Calculated properties

When the band of the O-H stretch of OH bonded to Zr (the 2nd highest in wavenumber of 3 such; one mode per cell) at the reacting site before the step Zr-O-H* + HfCl4 → Zr-O-HfCl3* + HCl (earlier: ZrCl4 binds at O-H and loses Cl as HCl, then H2O replaces the grafted group's Cl with OH, releasing HCl (three times)) on Q³ α-cristobalite SiO2(101) surface (4.9 SiOH nm⁻²) (1.6 nm² cell) is calculated with PBEsol (remark: not checked against measurements; rough, from few k-points), the infrared band strength per cell, summed over the two in-plane axes is 150 km/mol.
When the Cl–Al complex (Cl_C–Al_Si) in 4H-carborundum in P6_3mc (in its lowest form at each charge) is calculated with DD-r²SCAN (remark: not checked against measurements), the minimum principal component of the elastic dipole tensor for q = 0 (positive = expansive) is 15.8 eV, the intermediate eigenvalue of the elastic dipole tensor in charge state 0 (positive for lattice expansion) is 21.6 eV and the largest principal value of the elastic dipole tensor in charge state 0 (positive for lattice expansion) is 26.7 eV.
When a free-standing Hf0.5Zr0.5O2 slab (parent phase: polar orthorhombic Pca21, orientation: (001), cation layers: 6) (polar axis c, Hf and Zr in alternate planes, 1×2 cell, with 2 × (OH⁻ added on the positive face and H⁺ added on the negative face), doped with 1 Be for Hf and 1 O vacancy per 53 Å² cell, dopants in the outermost cation layer at the polarization's positive face) is calculated with r²SCAN+rVV10 (remark: not checked against measurements; includes a lasting rearrangement of the host; sensitive to the arrangement of H; the k-mesh can miss a band edge), the ionization energy (IE) of the surface toward which the polarization points is 6.83 eV, the IE of the P⁻ face is 5.69 eV, the P+ surface electron affinity is 2.82 eV, the EA (negative polar face) is 1.68 eV and the calculated Eg (counting any surface states) is 4.01 eV.
We ran harmonic transition-state theory on rev-vdW-DF2 on the reaction Ti(NH3)CpCl* → Ti(HCl)(NH2)(Cp)* on N/Ti-terminated TiN(100) (remark: this method missed its lab check on barriers; the path's real top is probably higher; probably too high; only an estimate, as no saddle converged) and found that its log10 k_fwd (s⁻¹) at 200 °C is -16.3, its log10 k_fwd (s⁻¹) at 300 °C is -11.3 and its log10 k_fwd (s⁻¹) at 400 °C is -7.7.
When the H–Ga complex (H_i–Ga_Hf) in hafnium zirconate in Pc (polar orthorhombic phase, Hf and Zr in alternate (001) planes, charge -1, spin 1/2, about C1 symmetry, nucleus: O with 1 Hf at 1.98 Å and 1 Zr at 2.04 Å, 2.47 Å from the atom with the most spin) is calculated with HSE06 (remark: this charge is never the stable one), the site-projected net spin of p character (PAW sphere) is 0.025 electrons.
When Pca2₁ Hf0.5Zr0.5O2 with 6.25% Y on cation sites and 3.12% Cl on anion sites (stress-free, one quasi-random Hf15Zr15Y2O62Cl2 cell) is calculated with r²SCAN+rVV10, the effective number of nearest neighbors of O is 3.4, the average first-shell bond length of O is 2.146 Å, the effective number of nearest neighbors of Cl is 3.1 and the average first-shell bond length of Cl is 2.499 Å.
We ran RPBE ΔSCF on r²SCAN+rVV10 geometries on a surface Ir atom (bonded to 9 Ir, and to Cl of the adsorbate; 0.1 Å above the adsorbate-free surface's top heavy atom; one of 2 alike) beside intact adsorbed WCl5 on adsorbate-free Ir(111) (coverage 0.98 per nm²) (remark: its lab check passed, but had no case like this) and found that its EB(Ir 4f7/2) (EF = 0, calibrated to one experimental line) is 60.60 eV and its Ir 4f7/2 binding energy shift relative to the substrate peak is -0.20 eV.
When a cluster of 3 Re atoms on the clean β-Mo2N(001) surface (unreacted with the surface) is calculated with RPBE (remark: the same calculation in r2SCAN+rVV10 missed its lab check; rests on an intact structure that is metastable against reacting with the surface; the heaped form may be barely stable, or a saddle), the energy change on going from the flat-lying to the heaped or upright form is 1.16 eV.
When an ordered monolayer of the alkyne C14H26 (R-C≡CH → RCC* + ½ H2, R = dodecyl) on bare Rh(111) substrate (4.6 molecules per nm², 2 per cell) is calculated with rev-vdW-DF2 (remark: this kind of calculation missed its lab check), the SAM thickness (uncoated surface's top atom to molecules' top atom, H atoms excluded) is 14.3 Å.
We ran B3LYP-D4/C-PCM on the silicon nitride wet-etch step in which two HF molecules cleave the Si-N bond of the model cluster Si(NHSiH3)(NH2)2-NHSiH3 in water (3 further explicit waters, etchant at 1 mol/L, its parts already together, associative path) (remark: this method missed its lab check; probably overstates the barrier, as another protonated group would leave first; ωB97M-V's Si-N barriers are far below those from measured etch rates) and found that its ΔG at 25 °C from the lower to the upper of the two points defining the ωB97M-V barrier is 43.2 kJ/mol.
We ran PBEsol on the band of the bend of OH bonded to two Hf (mixed with the symmetric Hf-O stretch of OH bonded to two Hf; the 7th highest in wavenumber of 7 such; one mode per cell) at the reacting site after the step O-HfCl3* + H2O → O-HfCl2(OH)* + HCl (earlier: HfCl4 binds at O-H and loses Cl as HCl) on amorphous HfO2 with 6.7 OH per nm² (1.2 nm² cell) (remark: not checked against measurements; one small patch, and a learned potential made the glass; the product may have lower forms) and found that its IR intensity per cell from the dynamic dipole normal to the surface is 2.0 km/mol.
When B in place of Si at the Pnma-NiSi(010)/TaN(0001) coincidence interface, the latter Ta-terminated and WC-type (one solute atom per 1.42 nm², matched at 5:19 surface cells, rotated by 7.4°, TaN strained by 3.5% and -3%) is calculated with PBEsol (remark: the same calculation in r2SCAN missed its lab check; an idealized interface, with no sites tried inside the TaN; the conductor would break within itself first), the Rice-Wang embrittlement energy per solute atom, signed negative for embrittlers and positive for cohesion enhancers, solute ending up on the TaN fracture surface is 0.25 eV.
When the reaction CoH(PF3)3* → CoH(PF3)2* + PF3* on Co(0001) is calculated with r²SCAN+rVV10//rev-vdW-DF2 (remark: the same calculation in rev-vdW-DF2 missed its lab check), the forward activation barrier from the adsorbed reactant is 0.56 eV.
We ran HSE06 on Sb at the Al position (Sb_Al) in cubic Al3 In1 P4 in P-43m (an ordered alloy) (remark: a charge may not be stable) and found that its lower limit of the stable charge states is -1 e.
We ran HSE06 on r²SCAN geometries on an O atom (bonded to 1 In, 1 Ga and 2 Zn; 3.72 Å from the defect) at interstitial H (charge +1; as a hydroxyl; nearest metals Ga at 2.4 Å, Zn at 2.5 Å, In at 2.6 Å, In at 3.1 Å and Zn at 3.1 Å) in a-InGaZnO4 cooled at a rate of 3 × 10¹² K/s (remark: such values missed their lab check; a learned potential made the glass) and found that its ¹⁷O quadrupolar coupling constant C_Q is -2.11 MHz.
We ran rev-vdW-DF2 on CH3CHI on the Ru(0001) surface at a trimethylenemethane precoverage of 2.9 nm⁻² (1.02 nm² cell, tmm: trimethylenemethane) and found that its shortest C–Ru bond length between adsorbate and surface is 2.15 Å, its shortest I–Ru bond length between adsorbate and surface is 2.68 Å, its internal C-H bond length of the adsorbate is 1.10 Å, its length of the C–C bond in the adsorbed state is 1.52 Å and its internal C-I bond length of the adsorbate is 2.22 Å.
When gaseous Pt(OH)(acac) (name: (acetylacetonato)(hydroxo)platinum) is calculated with ωB97M-V//ωB97X-D3(BJ), the Pt 5d character of the excess-electron orbital in the relaxed anion is 47 %, the Pt 6s character of the excess-electron orbital in the relaxed anion is 27 %, the O 2p character of the excess-electron orbital in the relaxed anion is 19 % and the RMS radius of the excess-electron orbital in the relaxed anion is 1.7 Å.
We ran rev-vdW-DF2 on the band of the antisymmetric C-H stretch of CH3 bonded to Si (6 modes per cell) at the reacting site after the step SiMe3(NMe2) → SiMe3* + NMe2* on bare buckled-dimer Ge(100)-p(2×2) surface (1.3 nm² cell) (remark: not checked against measurements; the product may have lower forms) and found that its IR intensity per cell from the dynamic dipole normal to the surface is 12 km/mol.
We ran r²SCAN on I at an interstitial site (I_i) in cubic cobalt monosilicide in P2_13 (most stable site, I takes a site of Si and pushes that atom out, I next to 6 Co and 7 Si, one Si atom moved from its own site to a site of Co, host Co displaced off the lattice sites) and found that its I vibrational energy ħω (lowest of three modes, frozen host lattice) is 22 meV, its I vibrational energy ħω (middle of three modes, frozen host lattice) is 23 meV and its highest I vibrational frequency ħω in the rigid-lattice approximation is 24 meV.
When monoclinic Ni3 Sn4 in C2/m (Ni3Sn4-type structure, axes b < c < a, β = 105°, in tension along [001], other stresses relaxed) is calculated with RPBE (remark: the same calculation in r2SCAN missed its lab check), the ideal tensile strength (first maximum of the true stress) is 5.36 GPa.
We ran HSE06 on r²SCAN+rVV10 geometries on Ce-doped tetragonal ZrO2 (P42/nmc) with 6.25% of the cation sites substituted (clamped to the polar phase's (111) plane at +1% biaxial strain, in its own lowest orientation, one quasi-random Zr30Ce2O64 cell) (remark: not checked against measurements) and found that its highest occupied energy level vs. that of the ferroelectric Pca2_1 film, aligned on the anions is -0.19 eV and its conduction band minimum relative to that of the polar Pca21 film (aligned at the anions) is 0.10 eV.
When the reaction CH3C(CH2)(CH3)N* → CH3C(CH2)CH3* + N* on Mo(110) precovered with 23.2 B per nm² (1.12 nm² cell) is calculated with harmonic transition-state theory on r²SCAN+rVV10//rev-vdW-DF2 (remark: the same calculation in rev-vdW-DF2 missed its lab check on clean surfaces' barriers), the log10 k_fwd (s⁻¹) at 200 °C is 1.6, the log10 k_fwd (s⁻¹) at 300 °C is 3.7, the log10 k_fwd (s⁻¹) at 400 °C is 5.2 and the log10 of the reverse rate constant in s⁻¹ at 300 °C, per site at unit coverages is 0.6.
We ran ωB97M-V/SMD//B3LYP-D4 on the aqueous Ga(OH)2(H2O)-OGa(OH)2(H2O) + H3PO4 reaction (Ga–O cleavage, Ga2O3 cluster model) (3 further explicit waters, etchant at 1 mol/L, a path on which the metal first binds the new group) (remark: this method missed its lab check; includes the metal's uptake of water; the metal may hold too few waters; forms with a further bridge, which can be much lower, were left out) and found that its Gibbs free energy of association of the separated reactants into the reactant complex at 25 °C is -33.7 kJ/mol, its activation free energy from the separated reactants to the first transition state (Ga–O bond formation) at 25 °C is -17.4 kJ/mol, its free energy at 25 °C of the intermediate with the bond unbroken and a new non-aqua ligand on the metal centre, relative to the isolated reactants is -48.8 kJ/mol, its ΔG(isolated reactants → transition state 2) for cleavage of the Ga–O bond at 25 °C is -20.3 kJ/mol and its free energy of the product complex with respect to the isolated reactants at 25 °C is -42.7 kJ/mol.
When BCl3 adsorption on AlN(0001) with F coverage of three quarters relative to the top Al atoms (coverage 1.00 per nm², intact) is calculated with rev-vdW-DF2//r²SCAN+rVV10 (remark: not checked against measurements; the slab has an unscreened polarization field; a bond of the surface opens), the adsorption energy, negative when adsorption is favourable is -1.72 eV.